{"formula": "thermal ALD of Mo3Si on Si-terminated Mo3Si(110) from Mo((CH3)3CN)2(N(CH3)2)2, then SiH3CH3", "case": "doses: 10 Pa for 2 s then 100 Pa for 10 s, with 5 s purges", "xc": "a mean-field microkinetic model on r2SCAN+rVV10//rev-vdW-DF2 (worse than guessing on published processes)", "remark": "this model missed its lab check; growth from the precursor alone may be false; the model has no sink for the precursor's carbon, so any that stays limits growth; saturation is unsure, as dense layers rebuild the surface; no growth of Mo3Si, with solid Si3N4 favoured; that may be false, as this functional puts deposition too far uphill; not yet steady", "net Mo growth per cycle (200 °C) [atoms/nm²]": 0.00, "net Si growth per cycle (200 °C) [atoms/nm²]": 0.00, "net Mo growth per cycle (300 °C) [atoms/nm²]": 0.015, "net Si growth per cycle (300 °C) [atoms/nm²]": 0.029}
{"formula": "underdense amorphous InGaZnO4 of density 4.75 g/cm³", "case": "O vacancy holding one H (charge 0; with one electron trapped on metals)", "xc": "r2SCAN", "remark": "not checked against measurements; a learned potential made the glass; such forms are almost never the stable ones; some sites may ionize in a larger cell", "standard deviation of the whole ESR pattern from In, Ga and H hyperfine splittings (mean over 12 sites) [mT]": 484.8, "standard deviation of the whole ESR pattern from In, Ga and H hyperfine splittings (lowest of 12 sites) [mT]": 72.5, "standard deviation of the whole ESR pattern from In, Ga and H hyperfine splittings (highest of 12 sites) [mT]": 802.8, "scatter (1σ) of the standard deviation of the whole ESR pattern from In, Ga and H hyperfine splittings (over 12 sites) [mT]": 258.6}
{"formula": "amorphous In2O3 containing an H_i defect", "case": "EF at CBM, ½H2 as reference state, 180-atom structure no. 1", "xc": "r2SCAN", "remark": "a learned potential made the glass; not checked against measurements", "formation energy at the most stable site (charge +1) [eV]": -1.82, "formation energy at the most stable site (charge -1, counting only the hydride at -1) [eV]": 1.48}
{"formula": "the asymmetric 52.2° grain boundary (5 -11 3)/(-5 -9 7) (Σ31) in CsCl-type RuAl", "xc": "r2SCAN", "remark": "not checked against measurements; a lower structure may exist", "grain boundary energy [J/m²]": 1.7}
{"formula": "otherwise hydrogen-covered silicon (110) face", "case": "band of the bend of H bonded to two Si (one mode per cell) at the reacting site after the step SiH2Cl* → SiH* + HCl(g) (at two bonded surface atoms (Si-SiH2Cl and Si-H)), A_cell = 1.3 nm²", "xc": "r2SCAN+rVV10", "remark": "the product may have lower forms", "harmonic wavenumber [cm-1]": 683, "harmonic wavenumber with D in place of H [cm-1]": 488}
{"formula": "a-SiCN:H with 39 at.% H (modeled as Si36N22C28H54)", "case": "one Ar atom, energetically preferred site in one glass model, centered 2.74 Å from the nearest atom of the unperturbed network, closest approach Ar–H at 2.75 Å, guest at rest", "xc": "r2SCAN+rVV10", "remark": "the glass is a bond-switching model", "Bader charge of Ar [e]": -0.01, "largest displacement of an atom of the glass [Å]": 0.03, "strain energy of the glass [eV]": 0.00}
{"formula": "(110) face of CsCl-type NiAl with an isolated Si adatom in each surface cell", "case": "cell cross-section parallel to the surface: 93 Å²", "xc": "r2SCAN + Boltzmann transport", "remark": "this method missed its lab check on pure metals", "diffuseness 1 - p of electron scattering (share of drift momentum lost, 0 if specular)": 0.554, "added resistivity times thickness per surface of a thick film (averaged over current directions) [μΩ cm nm]": 7.67, "added resistivity times thickness per surface of a thick film (current along [001]) [μΩ cm nm]": 5.45, "added resistivity times thickness per surface of a thick film (current along [1-10]) [μΩ cm nm]": 9.90, "diffuse-scattering cross-section per defect [Å²]": 32.4, "rise in resistivity times thickness over the clean surface's, scaled to one defect per nm² [μΩ cm nm]": 4.49}
{"formula": "amorphous oxide with a metal composition of In:Ga:Zn = 1:4:1", "case": "O atom (bonded to 1 In and 2 Ga; 3.87 Å from the defect) at interstitial H (charge +1; as a hydroxyl; nearest metals Ga at 2.5 Å, Ga at 2.5 Å, Ga at 2.7 Å, Ga at 2.7 Å and Ga at 2.8 Å)", "xc": "r2SCAN", "remark": "such values missed their lab check; a learned potential made the glass", "quadrupole coupling C_Q of ¹⁷O [MHz]": 5.22, "field-gradient asymmetry η": 0.26}
{"formula": "amorphous oxide with a metal composition of In:Ga:Zn = 4:2:3", "case": "O atom (bonded to 4 In; 3.70 Å from the defect) at an O vacancy (charge +2; the missing O was bonded to 3 In and 1 Ga; nearest metals In at 2.0 Å, In at 2.4 Å, In at 2.7 Å, Ga at 2.9 Å and In at 3.2 Å)", "xc": "r2SCAN", "remark": "not checked against measurements; a learned potential made the glass; without the cell's charged background, about 0.2 eV higher per unit of positive charge; with the core hole its sign may differ", "initial-state O 1s binding-energy shift (relative to its element's mean in the defect-free film) [eV]": 0.17, "initial-state O 1s binding-energy shift (relative to the same atom without the defect) [eV]": 0.00}
{"formula": "aqueous-phase scission of the silicon–nitrogen bond in Si(OH)3-N(CH3)2 (a molecular model for SiCN) by HF", "case": "associative pathway, 3 additional explicit waters, etchant concentration 1 mol/L", "xc": "PBE0-D3(BJ)/SMD//B3LYP-D4", "remark": "this method missed its lab check; the change with temperature is unreliable; ωB97M-V's Si-N barriers are far below those from measured etch rates", "log10 of the Eyring rate per bond in s⁻¹ (80 °C, 1 mol/L of etchant)": 9.9}
{"formula": "B at the Σ7 (321) symmetric tilt boundary with a [-111] tilt axis in fcc rhodium", "case": "interstitial solute, areal density 1.23 nm⁻²", "xc": "PBEsol + Landauer transport", "remark": "the same calculation in r2SCAN missed its lab check on pure metals' clean boundaries; may not be converged", "specific resistance added to the clean boundary's [fΩ m²]": -0.009, "specific resistance [fΩ m²]": 0.498, "mean electron reflection probability [%]": 53.3, "Landauer conductance per area [×10¹⁵ S/m²]": 1.071}
{"formula": "reaction [Al(H2O)6]³⁺ + C3H6NO2⁻ ⇌ [Al(C3H7NO2)(OH)(H2O)4]²⁺ + H2O in aqueous solution", "case": "ligand, in any protonation state: L-alaninate", "xc": "ωB97M-V/SMD//B3LYP-D4 with 12 explicit outer waters plus a DLPNO-CCSD(T) correction found without them", "remark": "the same calculation in ωB97M-V/SMD missed its lab check; the method's mean absolute error on like measurements is 2.3 log units", "log10 of the binding constant at 25 °C": 6.5}